Calculated properties

According to SCAN+rVV10, the (110) surface of VCo4Al5 (P4/mmm) (7.9 Å film) (remark: doubtful: it includes the strain energy of another functional's geometry) has a surface energy of 2.68 J/m2. According to HISS, the (010) surface of Pd3NiZn2 (Cmmm) (12.7 Å film) (remark: doubtful: it includes the strain energy of another functional's geometry) has a surface energy of 1.34 J/m2. At the DFT-r2SCAN level, a (010)-oriented orthorhombic Cr2W3V3 surface (Immm) (film 8.5 angstroms in thickness) shows a surface energy of 3.22 J/m2. At the DFT-r2SCAN level, the (010) surface of MgZn2O3 (Cc) (9.6 Å film) shows a surface energy of 1.33 J/m2. According to HSEsol, a (110)-oriented tetragonal Ir5Ta4Hf surface (P4/mmm) (film 6.1 angstroms in thickness) (remark: doubtful: it includes the strain energy of another functional's geometry) has a surface energy of 3.12 J/m2. At the r²SCAN+D3(BJ) level, a (10-10)-oriented hexagonal SnAs surface (P63/mmc) (film 10.3 angstroms in thickness) shows a surface energy of 0.73 J/m2. At the DFT (LDA) level, a (001)-oriented tetragonal In4Rh surface (P4/mmm) (film 6.0 angstroms in thickness) (remark: doubtful: it includes the strain energy of another functional's geometry) shows a surface energy of 0.79 J/m2. According to DFT-HSE06, a (10-10)-oriented hexagonal InNi2Y surface (P63/mmc) (film 11.3 angstroms in thickness) (remark: doubtful: it includes the strain energy of another functional's geometry) has a surface energy of 1.62 J/m2. According to DFT-PBEsol, the (010) surface of RhPd5 (Cmmm) (17.4 Å film) has a surface energy of 1.87 J/m2. According to DFT-HSE06, a (001)-oriented orthorhombic FeMnB3 surface (Cmcm) (film 7.4 angstroms in thickness) (remark: doubtful: it includes the strain energy of another functional's geometry) has a surface energy of 2.52 J/m2. According to PET-MAD-S 1.6 (machine-learned potential), a (11-20)-oriented hexagonal PtLuP surface (P-6m2) (film 4.1 angstroms in thickness) has a surface energy of 1.54 J/m2. According to r²SCAN+rVV10, a (101)-oriented tetragonal Al5Co4Ru surface (P4/mmm) (film 11.2 angstroms in thickness) (remark: doubtful: it includes the strain energy of another functional's geometry) has a surface energy of 2.90 J/m2. At the MACE-MPA-0 (machine-learned potential) level, a (100)-oriented tetragonal PdNb2 surface (I4/mcm) (film 12.6 angstroms in thickness) shows a surface energy of 1.95 J/m2. According to DFT-r2SCAN, a (100)-oriented monoclinic Ba2OHI surface (C2/m) (film 6.1 angstroms in thickness) has a surface energy of 0.34 J/m2. According to vdW-DF-C09, a (101)-oriented tetragonal Sn4NiIr surface (P4/mmm) (film 7.2 angstroms in thickness) (remark: doubtful: it includes the strain energy of another functional's geometry) has a surface energy of 0.95 J/m2. At the DFT (LDA) level, the (010) surface of HgZn4S2Te3 (Cm) (8.3 Å film) (remark: doubtful: it includes the strain energy of another functional's geometry) shows a surface energy of 0.44 J/m2.